Simulation summary

Compound  Space group  Method  Remark  ΔH_f [eV/atom]
NaRhS2  R-3m  LDA  -  -0.91
Zn2Ga  P-3m1  r2SCAN-L  -  0.07
LiRhSe2  R-3m  MS0  -  -0.77
RbK4CuO2Te  P4/mmm  r2SCAN  -  -1.22
Ti3WAl4  C2  r2SCAN  -  -0.27
Si6SnC2Ge3  Fmm2  optB86b-vdW  doubtful: it includes the strain energy of another functional's geometry  0.30
Sr2SiAl7  P-4m2  PBEsol  -  -0.20
K2Li2SeTe  P4mm  PET-OMat-S (machine-learned potential)  -  -1.15
In4PbGe3Te4  Cm  HSE06  doubtful: it includes the strain energy of another functional's geometry  -0.24
Lu2YAlO6  R-3  r2SCAN  -  -3.63
Ta3TiCN3  P4mm  HSE06  doubtful: it includes the strain energy of another functional's geometry  -1.09
GaAl2BSb4  R3m  PET-OMat-S (machine-learned potential)  -  0.11
In2Ga4AsP3BiSb  C2  r2SCAN  -  -0.26
CsRbK2OI2  I4mm  LDA  doubtful: it includes the strain energy of another functional's geometry  -1.59
V4SiS8  F-43m  rMS-RPBEl  doubtful: it includes the strain energy of another functional's geometry  -0.80
NbRh2Al  P4/mmm  PET-MAD-S 1.6 (machine-learned potential)  -  -0.79